We ran PW6B95-D3(BJ)//ωB97X-D3(BJ) (ωB97X-V for some structures) on the gas-phase reaction MoOF4 + SiH3NHSiH3 → MoO(N(SiH3)2)F3 + HF (second reactant: a molecular model of an imide bridge; surface modeled: silicon nitride) (remark: not checked against measurements) and found that its Δ‡H at 298 K (singlet PES, referenced to separated reactants) is 40.7 kJ/mol.
When vanadium (V, which isn't a vacancy) on Hf's site in monoclinic HfO2 (P21/c) (in its lowest form at each charge) is calculated with DD-r²SCAN (remark: not checked against measurements), the (0/+1) donor level above the valence band is 1.82 eV, the d(E_T − E_V)/dp, +1/0 level is -6 meV/GPa and the pressure coefficient of the depth of the (+1/0) charge transition level below the conduction band edge is 14 meV/GPa.
When the gas-phase ion-pair formation e⁻ + B(OMe)2 → B(OMe)⁺ + OCH3⁻ + e⁻ is calculated with CCSD(T)//ωB97X-D3(BJ) (remark: not checked against measurements), the reaction threshold energy from thermochemistry at 0 K is 11.06 eV.
When an In atom (bonded to 5 O; to 6 O without the defect; 2.52 Å from the defect) at an O vacancy (charge 0; the missing O was bonded to 4 In; nearest metals In at 2.0 Å, In at 2.1 Å, In at 2.5 Å, In at 2.5 Å and Ga at 3.5 Å) in low-density a-InGaZnO4 (ρ = 5.53 g/cm³) is calculated with HSE06 on r²SCAN geometries (remark: such values missed their lab check, which had only other elements; a learned potential made the glass), the ¹¹⁵In nuclear quadrupole coupling constant (C_Q) is 251 MHz.
We ran ωB97M-V/SMD//B3LYP-D4 with 12 explicit outer waters on aqueous [Ti(C3H4O3)(OH)2(H2O)2] (octahedral, singlet, ligand bound by 1 alcohol O and 1 carboxyl O; ligand, in any protonation state: L-lactate) and found that its total IAO charge on the outer water molecules is 0.15 e.
We ran RPBE+D4 on N at the coherent Cu(111)/bilayer h-BN interface (area per solute 0.66 nm², supercell with 1:1 surface cells, rotation angle 0°, in-plane strains in BN of 0.7% and 0.7%) (remark: not checked against measurements; an idealized interface, with no sites tried inside the BN) and found that its minimum segregation energy over all sites, relative to an interstitial site in bulk Cu (negative if bound) is -1.17 eV.
When Os-Si divacancy in OsSi (Pm-3m) is calculated with r2SCAN meta-GGA (remark: this method missed its lab check on diffusion in compounds; a lower path may exist; uses lower magnetic states in which it wasn't relaxed), the migration energy ΔE_m is 2.70 eV and the Q (formation plus migration), stoichiometric crystal at 300 °C is 4.71 eV.
When an N atom (in C4H12NSi; bonded to 2 C and Si; accepting an H bond from O) of the adsorbed product of the step O-H* + SiMe2(NMe2)2 → O-SiMe2(NMe2)* + HNMe2 on α-cristobalite SiO2(101) with 4.9 single silanols per nm² (coverage 0.61 per nm²) is calculated with HSE06 ΔSCF on r²SCAN+rVV10 geometries (remark: not checked against measurements; the product may have lower forms), the N 1s core-electron binding energy shift (ΔCEBE) from N with 2 C and one Si as bonded neighbors in an isolated Me2Si(NMe2)2 molecule is 0.93 eV.